Simulation summary

Crystal & Symmetry & Case & Method & Remark & Result \\
\hline
fluorinated monoclinic ZrO$_2$(-111) surface at a F coverage of 18.0 nm⁻² & - & reaction Zr* + 4 F* + 4 Hhfac(g) → Zr vacancy + Zr(hfac)4(g) + 4 HF(g) at a top Zr atom (originally bonded to 6 F; already out on the surface, 6.4 Å from its lattice site), in a rebuilt form of the surface, 1.33 nm² cell & rev-vdW-DF2//r2SCAN+rVV10 & r2SCAN+rVV10 missed its lab check on which materials etch; the last uptake includes an O atom's return to its site; the surface has many rebuilt forms, and lower ones may exist; the surface is metastable, as it has a lower form & ΔE$_{overall}$ per atom removed 1.81 eV \\
beta-Ga2O3 & C2/m & Ge on Ga's site next to Zn on Ga's site, charge 0, on the Ga site with 4 O at 1.84 to 1.87 Å, atom: Ge with 4 O at 1.74 to 1.79 Å, part of the defect & PBEsol ΔSCF on r2SCAN geometries & such values missed their lab check & Ge 2p XPS chemical shift vs. Ge on the Ga site (q = +1) -0.51 eV \\
Si$_2$N$_2$O & Cmc2$_1$, orthorhombic & substitutional Mn impurity at the Si site, charge +1, spin 1, about C1 symmetry, nucleus: Si with 1 O at 1.61 Å and 3 N at 1.71 to 1.76 Å, 3.12 Å from the atom with the most spin & HSE & the isotropic part lacks core polarization & ²⁹Si principal hyperfine coupling constant (smallest in magnitude) -5.61 MHz; intermediate-magnitude principal value of the ²⁹Si hyperfine tensor -5.73 MHz; ²⁹Si A-tensor eigenvalue of greatest magnitude -8.49 MHz \\
gas-phase protolysis MoHCp(CO)3 + N2H4 → MoH(NH2NH)(CO)3 + CpH & - & - & ωB97X-D3(BJ) & - & activation entropy ΔS‡ at 298 K and 1 bar for the singlet pathway from isolated reactants -176.5 J/(mol K); change in zero-point energy on going from the free reactants to the singlet transition state -9.4 kJ mol⁻¹ \\
the reaction CH3OH* → CH2OH* + H* on Ru(0001) precovered with 1.3 hfac per nm² & - & 1.59 nm² cell, hfac: hexafluoroacetylacetonate & rev-vdW-DF2 & - & d$_{TS}$(C-H), breaking bond 1.55 Å; imaginary frequency of the transition state (magnitude, rigid slab) 892 cm-1; net Bader charge of the adsorbate at the transition state -0.03 e; ZPE correction to E$_a$,fwd -0.16 eV \\
hydroxylated rutile SnO2(110), with 4.7 terminal OH and 4.7 bridging OH per nm² & - & ordered monolayer of the silanetriol C18H40O3Si (O-H* + R-Si(OH)3 → O-Si(OH)2R* + H2O, R = octadecyl) & rev-vdW-DF2 & not checked against measurements; sensitive to the slab's thickness; the silanes aren't cross-linked; a small difference, which magnifies errors & energy change per molecule added on taking the packing density from 3.11 to 4.66 per nm² (negative if energy is released) -1.3 eV \\
α-cristobalite SiO$_2$(101) surface with 4.9 single silanol groups per nm² & - & B atom (in a molecule with no bond to the surface; bonded to 3 O) of intact adsorbed B(OEt)3, coverage 0.61 per nm² & HSE06 ΔSCF on r2SCAN+rVV10 geometries & not checked against measurements & core-level B 1s binding-energy shift (relative to B bonded to 3 O in gaseous B(OEt)3) 0.97 eV \\
aqueous-phase reaction of F⁻ with Si(OH)$_3$-SiH(SiH$_3$)$_2$ (Si cluster model) that breaks the Si-Si bond & - & 3 further explicit waters, etchant at 1 mol/L, associative path & ωB97M-V/SMD//B3LYP-D4 & this method missed its lab check & Gibbs free energy of association of the separated reactants into the reactant complex at 25 °C 14.4 kJ mol⁻¹; Gibbs free energy of the first transition state (Si-F bond formation) relative to the separated reactants at 25 °C 37.4 kJ mol⁻¹; ΔG of the first intermediate (adduct) vs. separated reactants at 25 °C 25.5 kJ mol⁻¹; Gibbs free energy ΔG at 25 °C of the second transition state, in which the Si–Si bond breaks, referenced to infinitely separated reactants 31.5 kJ mol⁻¹; Gibbs free energy of the second intermediate (bond cleaved, new group on the central atom) relative to the separated reactants at 25 °C -2.7 kJ mol⁻¹; G(TS3, H transfer) − G(isolated reactants) at 25 °C 14.6 kJ mol⁻¹ \\
ZrC & Fm-3m & O trapped at a vacancy of C, O next to 6 Zr & PBEsol on rescaled r2SCAN geometries & not checked against measurements & E$_b$ of interstitial O to the vacancy (no ZPE, E$_b$ > 0 for attraction) 4.47 eV; trapping energy of interstitial oxygen at the vacancy (positive if trapping is favourable, including r2SCAN zero-point energy) 4.47 eV \\
Mo(PhEt)2 adsorbed on Mo(110) precovered with 4.6 H per nm² & - & 1.75 nm² cell, PhEt: ethylbenzene & r2SCAN+rVV10//rev-vdW-DF2 & the same calculation in rev-vdW-DF2 missed its lab check on clean surfaces & adsorption energy relative to that on the clean surface (positive = destabilized) 0.10 eV \\
the aqueous conversion of [Ru(SO4)(OH)(H2O)4]⁻ (octahedral, singlet, ligand bound by 1 sulfuryl O) to [Ru(SO4)(OH)(H2O)3]⁻ (octahedral, singlet, ligand bound by 2 sulfuryl O) & - & balanced by liquid water; ligand, in any protonation state: sulfate & ωB97M-V/SMD//B3LYP-D4 with no outer waters & not checked against measurements & Gibbs energy change under standard-state conditions at 25 °C 18.9 kJ mol⁻¹ \\
amorphous Ga-Zn oxide (Ga:Zn = 2:1) & - & O atom (bonded to 3 Ga at 1.83 to 1.95 Å), defect-free, quenched sample 6 & LAK on r2SCAN geometries & such values missed their lab check; a learned potential made the glass & ¹⁷O quadrupolar coupling constant C_Q 5.40 MHz \\
wurtzite GaN & P6$_3$mc, hexagonal & substitutional Os impurity at the Ga site, charge +2, spin 1/2, about Cs symmetry, nucleus: Ga with 4 N at 1.93 to 2.03 Å, 3.27 Å from the atom with the most spin, mean of 2 alike & PBEsol on HSE06 geometries & the isotropic part lacks core polarization & A$_{iso}$(⁶⁹Ga) 26.5 MHz; anisotropic part (A∥ − a$_{iso}$)/2 of the ⁶⁹Ga hyperfine interaction 5.29 MHz \\
V_Si near the interface of SiO$_2$ on a strain-relaxed Si$_{0.75}$Ge$_{0.25}$(001) substrate & - & 3.8 Å into the Si0.75Ge0.25 from interface 1, at a site bonded to 1 Ge + 3 Si, Fermi level at the VBM of Si0.75Ge0.25, against Si & HISS & one site in one model; includes a wider rearrangement of the stack; the defect moves or rebonds away from this site; not converged with the cell's size; not checked against measurements & defect formation energy in charge state -1 4.05 eV \\
amorphous In-Zn oxide (In:Zn = 1:3) & - & O atom (bonded to 1 In and 3 Zn; 2.56 Å from the defect) at an O vacancy with one H 2.2 Å away (charge -1; as H on metal; the missing O was bonded to 1 In and 3 Zn; the metals nearest to the vacant site are Zn at 1.6 Å, In at 1.9 Å, Zn at 2.1 Å, Zn at 2.2 Å and Zn at 3.2 Å) & r²SCAN & such values missed their lab check; a learned potential made the glass; the structure isn't a minimum in HSE06; it may ionize in a larger cell; metals trap two of the electrons, and in HSE06 such forms are almost never as stable as charge +1; the sign means little, as η is near 1 & ¹⁷O quadrupolar coupling constant C_Q 1.92 MHz; asymmetry parameter η of the electric field gradient tensor 0.98 \\
bare (110)-oriented NiAl surface & - & ordered monolayer of the thiol C11H24OS (R-SH → RS* + ½ H2, R = 11-hydroxyundecyl) & r2SCAN+rVV10 on rev-vdW-DF2 geometries & not checked against measurements; a small difference, which magnifies errors & energy change per molecule added on taking the packing density from 3.46 to 4.33 per nm² (negative if energy is released) -2.3 eV \\
zincblende SiC & - & substitutional Sn impurity at the C site, charge +3, 3 unpaired electrons, no free-carrier scattering, 1e20 defects/cm³ & HSE06 (partly with r2SCAN force constants) + T-matrix and Boltzmann transport & the same calculation in r2SCAN missed its lab check on dopants that give free carriers; the defect's scattering is probably a little low; leaves out scattering by the defect's spin or reorientation; may not be converged in the phonon mesh; from a small supercell, whose images affect the defect strongly & lattice thermal conductivity at room temperature with defect scattering from force-constant changes only 252 W/m·K \\
wurtzite AlN co-doped with Zn on 4.17% of cation sites and O on 4.17% of anion sites & - & stress-free, one quasi-random Al46Zn2N46O2 cell & HSE06 on r2SCAN+rVV10 geometries & this method missed its lab check & calculated band gap (counting any defect levels) 5.19 eV \\
Pt(111) with adsorbed PtI & - & - & optB88-vdW//rev-vdW-DF2 & the same calculation in rev-vdW-DF2 missed its lab check & formation energy E$_f$ with respect to solid platinum and gaseous HI and H$_2$ -0.87 eV \\
GaP & F-43m, cubic & Ni_i at the 30° Ga-core Shockley partial, Burgers vector 1/6⟨112⟩, line along ⟨110⟩, glide plane (111), core structure: glide set, with its core atoms paired along the line, one defect per 15.4 Å of line & r²SCAN & not checked against measurements & +2/0 charge-state transition energy at the dislocation core, referenced to the bulk valence band edge 0.49 eV; (+1/0) transition level above the bulk valence band maximum for the defect in bulk material 0.22 eV \\
amorphous HfO2 with 6.7 OH per nm² & - & S atom (in a molecule with no bond to the surface; bonded to 3 O and C) of intact adsorbed MeSO3H, coverage 0.84 per nm² & r2SCAN ΔSCF on r2SCAN+rVV10 geometries & its lab check passed, but had no case like this; one small patch, and a learned potential made the glass; at best metastable, as a reacted form is lower & S 2p3/2 core ionization energy (relative to the vacuum level of the surface with no adsorbate, calibrated using one experimental peak) 173.29 eV \\
MgZn$_3$Se$_4$ & P-43m, cubic & C interstitial, an ordered alloy & HSE & a lower state may be missing; the host's gap may be too narrow; this method missed its lab check & transition level ε(+2/+1) measured from the VBM 0.49 eV; transition level ε(+2/+1) measured down from the CBM 2.15 eV; transition level ε(+1/0) measured from the VBM 1.37 eV; transition level ε(+1/0) measured down from the CBM 1.27 eV; transition level ε(0/-1) measured from the VBM 2.01 eV; transition level ε(0/-1) measured down from the CBM 0.63 eV \\
diamond-cubic Ge & - & In-vacancy complex ($\mathrm{V_{Ge}}$–$\mathrm{In_{Ge}}$), at the measured lattice, charge -2, spin 1/2, about C2h symmetry, nucleus: Ge with 4 Ge at 2.44 to 2.46 Å, 2.46 Å from the atom with the most spin, mean of 4 alike & PBEsol on HSE06 geometries & probably depends on the cell's size; sensitive to the k-mesh; rough, as it's sensitive to the k-mesh; the isotropic part lacks core polarization & isotropic component of the germanium-73 hyperfine tensor -2.58 MHz; ⁷³Ge anisotropic hf coupling A$_{aniso}$ (A∥ = A$_{iso}$ + 2A_aniso) -1.25 MHz \\
theta-Al$_2$O$_3$ & - & Co diffusing interstitially, path: the lowest for long-range travel along one line, charge 0 & r²SCAN & a rival form or path lies close; the supercell may bias an open shell's anisotropy; not checked against measurements & activation energy for migration under hydrostatic strain, volume change -1.5% 0.100 eV; activation energy for migration under hydrostatic strain, volume change +1.5% 0.096 eV; activation energy for migration under -2% biaxial strain in the (001) plane 0.116 eV; activation energy for migration under +2% biaxial strain in the (001) plane 0.061 eV; migration energy at -1% strain under uniaxial stress along [100] 0.096 eV; migration energy at +1% strain under uniaxial stress along [100] 0.105 eV \\
low-density amorphous structure of InGaZnO$_4$ at 5.53 grams per cubic centimetre & - & O atom (neighbours Ga at 1.94 Å (which has 5 O), In at 2.08 Å (4 O), In at 2.19 Å (6 O); 3.5 Å from the defect) at an O vacancy (charge 0; the missing O was bonded to 2 In and 2 Ga; nearest metals Ga at 1.7 Å, In at 1.8 Å, In at 2.4 Å, Ga at 2.5 Å and In at 3.3 Å), 1 eV broadening, energy scale calibrated to ZnO's measured peak & r2SCAN with a full core hole & not checked against measurements; a learned potential made the glass & maximum cross-section σ$_{max}$ of the 1st of 3 O K-edge absorption peaks 1.05 Mb; O K-edge XAS peak cross-section (peak 2 of 3) 0.63 Mb; O K-edge absorption cross section at the 3rd of 3 peaks 0.48 Mb \\
H diffusion along the coincidence interface between Cu (111) and the Ta-terminated (0001) face of WC-type TaN & - & matched at 4:3 surface cells, rotated by 30°, TaN strained by -0.6% and -0.6% & RPBE & the same calculation in r2SCAN missed its lab check; an idealized interface & interstitial H migration energy along [-101] 0.43 eV; interstitial H migration energy along [1-21] 0.43 eV \\
TaB$_2$ & P6/mmm, hexagonal & chlorine trapped by the boron vacancy, Cl next to 1 B, including the vacancy's formation, Cl taken from HCl with release of H2, removed B referred to the pure element & RPBE on rescaled r2SCAN geometries & not checked against measurements; the real crystal is probably full of vacancies, unlike this ideal one & energy of solution ΔE$_{sol}$ (ZPE not included) 9.11 eV; heat of solution with the ZPE correction calculated in r2SCAN 9.12 eV \\
outward diffusion of H at the ferromagnetic Ni(100) surface & - & 1.8 H atoms/nm², from its most stable site up to 2.15 Å deep to that on the surface & r2SCAN+rVV10 on rescaled rev-vdW-DF2 geometries & the same calculation in rev-vdW-DF2 missed its lab check & overall barrier height excluding zero-point energy 0.35 eV \\
H elimination from adsorbed Co(CH$_2$CHCH$_2$)(CO)$_3$ to adsorbed Co(CH$_2$CHCH)(CO)$_3$ on Si-terminated CoSi$_2$(111) already carrying 8.1 H/nm² & - & 1.49 nm² cell & harmonic transition-state theory on optB88-vdW//rev-vdW-DF2 & the same calculation in rev-vdW-DF2 missed its lab check on clean surfaces' barriers; the layer has a lower arrangement that the search missed; the barrier may be far too high, as the path may not begin at the reactant's lowest pose; may be too fast, as any rise to the separated fragments isn't counted & log10 k$_f$(200 °C) in s⁻¹ 2.8; log10 k$_f$(300 °C) in s⁻¹ 4.8; log10 k$_f$(400 °C) in s⁻¹ 6.1 \\
Si$_{46}$N$_{32}$C$_{26}$H$_{28}$ model of a-SiCN:H at 21 at% H & - & reaction Si-H + H2 → Si-H + H2 of one molecule with one Si-H bond, at one 1.49 Å bond picked for a low transition state, with the attacked Si bonded to 1 H, 1 N and 2 C, and the leaving H to 1 Si & r2SCAN+rVV10 & the glass is a bond-switching model; other bonds change too; this glass's gap and easiest reactions may be those of defects & zero-point correction to E$_{TS}$, with the free gas and the empty glass as reference 0.10 eV \\
an S vacancy with added Cl near the interface of amorphous HfO2 on monolayer WS2 & - & 1.5 Å into the monolayer WS2 from interface 1 & HISS & one site in one model; includes a wider rearrangement of the stack; not checked against measurements & detachment energy of chlorine as a free atom, with the charge state staying at 0 2.78 eV \\
bare (-111) surface of monoclinic ZrO$_2$ & - & O atom (in C3H7O; bonded to C, and to Zr of the surface) of reacted Ti(OiPr)4 (split into C9H21O3Ti (on O and Zr) and C3H7O (on Zr)), coverage 0.56 per nm² & PBEsol ΔSCF on r2SCAN+rVV10 geometries & not checked against measurements; other products may be lower & O 1s XPS chemical shift vs. O bonded to C and Ti in gaseous Ti(O-i-Pr)4 -1.02 eV \\